{"compound": "bare Mo(110) surface", "system": "C atom (in C4H10Al; bonded to 2 H, C and Al) of reacted AlEt3 (split into C4H10Al (on Mo) and C2H5 (on Mo)), at a coverage of 0.89/nm²", "method": "PBEsol ΔSCF on r2SCAN+rVV10 geometries", "remark": "its lab check passed, but had no case like this; other products may be lower", "C 1s BE (vs. E_F, one-point calibration to experiment) [eV]": 283.68}